Task: estimate the r²SCAN+rVV10 result for the Cr(110)/Al2O3(01−12) (corundum type) interface.
Answer: interfacial distance 1.92 Å

Q: What does r²SCAN+rVV10 give for the Ni(001)/lithium niobate-type LiTaO3(10−10) interface?
A: The interfacial distance is 1.85 Å.

Q: What does r²SCAN+rVV10 give for the CuAu(101)/spinel-type MgGa2O4(001) interface?
A: The interfacial distance is 2.94 Å.

Q: What does r²SCAN+rVV10 give for the Cd(0001)/Sn-ended orthorhombic perovskite-type SrSnO3(010) interface?
A: The interfacial distance is 2.23 Å.

Task: estimate the r²SCAN+rVV10 result for the Pt(111)/Mn5Si3-type Ti5Si3(10−10) interface.
Answer: interfacial distance 1.73 Å

Task: estimate the r²SCAN+rVV10 result for the Rh(111)/Li-ended γ-LiAlO2-type LiAlO2(101) interface.
Answer: interfacial distance 1.89 Å

Q: What does r²SCAN+rVV10 give for the Au(001)/Si3N4(0001) (α-silicon nitride type) interface?
A: The interfacial distance is 1.79 Å.

Task: estimate the r²SCAN+rVV10 result for the Ag(111)/Ti-ended orthorhombic perovskite-type CaTiO3(010) interface.
Answer: interfacial distance 2.31 Å

Task: estimate the r²SCAN+rVV10 result for the Pb(111)/In2O3(110) (bixbyite type) interface.
Answer: interfacial distance 2.38 Å

Q: What does r²SCAN+rVV10 give for Na(110) on KMgF3(110) (cubic perovskite structure)?
A: The interfacial distance is 1.94 Å.

Q: What does r²SCAN+rVV10 give for the Ti(0001)/FeB-type TiSi(001) interface?
A: The interfacial distance is 1.81 Å.

Task: estimate the r²SCAN+rVV10 result for the Ag(111)/GeO2(110) (rutile type) interface.
Answer: interfacial distance 2.04 Å

Q: What does r²SCAN+rVV10 give for the Ta(110)/Li-ended γ-LiAlO2-type LiAlO2(101) interface?
A: The interfacial distance is 1.95 Å.

Task: estimate the r²SCAN+rVV10 result for TiN(001) on MgO(001) (rock salt structure).
Answer: interfacial distance 2.96 Å

Q: What does r²SCAN+rVV10 give for Pt(111) on Al2SiO5(001) (andalusite structure)?
A: The interfacial distance is 1.97 Å.

Q: What does r²SCAN+rVV10 give for the Bi(0001)/Zr-ended orthorhombic perovskite-type CaZrO3(010) interface?
A: The interfacial distance is 2.74 Å.